{"compound": "rearrangement of Hf(NH3)F* into Hf(NH2)(HF)* on the Hf/N termination of HfN(100)", "method": "RPBE//rev-vdW-DF2", "remark": "probably too high; no saddle, and the path may rise further; a reactant or product has no intact minimum", "activation energy along the proposed path, from the adsorbed reactant [eV]": 2.19}